First-principles data

r²SCAN+rVV10 predicts that a surface Mo atom (bonded to 2 O and 10 Mo, and to O of the adsorbate; 1.1 Å below the adsorbate-free surface's top heavy atom) beside reacted dicobalt hexacarbonyl tert-butylacetylene (rearranged) on Mo(110), with half a layer of O in threefold hollows (2×1) (coverage 0.55 per nm²) (remark: other products may be lower) has a shortest Mo-O bond distance of 2.04 Å, a longest Mo-O bond distance of 2.08 Å, a shortest Mo–Mo bond length of 2.62 Å, a longest Mo–Mo bond of 3.19 Å and an interatomic distance of the Mo-O bond (substrate to adsorbate) of 2.25 Å.